Q: What does r2SCAN with HSE06 band edges give for the InAs(001)–V3Pd interface (remark: this method failed its lab check)?
A: The electron barrier is -0.30 eV and the hole barrier is 0.55 eV.

Q: What does r2SCAN with HSE06 band edges give for the AlGaN2(10-10)–HfRh interface (remark: this method failed its lab check)?
A: The electron barrier is 1.51 eV and the hole barrier is 2.67 eV.

Q: What does r2SCAN+rVV10 with HSE06 band edges give for the Os(10-10)/single-layer PtS2 junction (remark: the sheet didn't stay whole; this method failed a lab check: a barrier's change between two contacts, against spectra)?
A: The electron barrier is 1.437 eV and the hole barrier is 1.213 eV.

Task: estimate the r2SCAN+rVV10 with HSE06 band edges result for the MnIr(112)/cubic ZnS(110) interface (remark: this method failed a lab check: a barrier's change between two metals on one substrate).
Answer: electron barrier 1.63 eV and hole barrier 1.78 eV

Task: estimate the r2SCAN+rVV10 with HSE06 band edges result for monolayer PtTe2 on Nb2CS2 (remark: this method failed a lab check: a barrier's change between two contacts, against spectra).
Answer: electron barrier 1.011 eV and hole barrier -0.36 eV

Task: estimate the r2SCAN with HSE06 band edges result for Gd3Si5 on Si(110), with segregated Se (remark: this method failed its lab check; 4f levels left out).
Answer: electron barrier 0.49 eV and hole barrier 0.63 eV

Task: estimate the r2SCAN with hybrid band edges result for the amorphous La0.8Ta0.2O1.7/Si interface (remark: a learned potential made the glass; this method failed its lab check).
Answer: electron barrier 2.065 eV and hole barrier 2.306 eV

Q: What does r2SCAN with HSE06 band edges give for the AlN(10-10)–Ag3Sb interface (remark: this method failed its lab check)?
A: The electron barrier is 2.92 eV and the hole barrier is 2.68 eV.

Q: What does r2SCAN with HSE06 band edges give for the ZnO(10-10)–NiSi2 interface (remark: this method failed its lab check)?
A: The electron barrier is -0.09 eV and the hole barrier is 2.59 eV.

Task: estimate the r2SCAN with HSE06 band edges result for the Si(001)–Er5Si3 interface, with Cl segregation (remark: this method failed its lab check; 4f levels left out).
Answer: electron barrier 0.19 eV and hole barrier 0.93 eV

Q: What does r2SCAN+rVV10 with HSE06 band edges give for the Ru(0001)/Ba2ZnN2(110) interface (remark: this method failed a lab check: a barrier's change between two metals on one substrate)?
A: The electron barrier is 0.00 eV and the hole barrier is 1.18 eV.

Q: What does r2SCAN with HSE06 band edges give for NbAl3 on Ga2AsP(110) (remark: this method failed its lab check)?
A: The electron barrier is 0.82 eV and the hole barrier is 0.99 eV.